DFT results

a-HfO2 with a surface OH coverage of 6.7 per nm², reaction O-H* + Hf(NEtMe)4 → O-Hf(NEtMe)3* + HNEtMe (Hf(NEtMe)4 = tetrakis(ethylmethylamido)hafnium) at a full inhibitor layer of ethanol (bound by EtOH + OH* → C2H5O* + H2O; 5.9 per nm²), surface cell area 1.19 nm² by HSE06-D3(BJ)//r²SCAN+rVV10 (remark: not checked against measurements; a lower path may exist; crowded by its periodic images; from a constrained structure, not a true saddle; one patch of a glass that a learned potential made) → surface reaction barrier starting from the adsorbed state 5.57 eV
clean (100) surface of TiN, reaction LaCp3 → C15H14La* + H* (by C-H scission, on the surface's metal atoms; LaCp3 = tris(cyclopentadienyl)lanthanum), surface cell area 1.16 nm² by optB88-vdW//r²SCAN+rVV10 (remark: r2SCAN+rVV10 missed its lab check on barriers) → surface reaction barrier starting from the adsorbed state 1.21 eV, ETS − E(separated reactants) -0.09 eV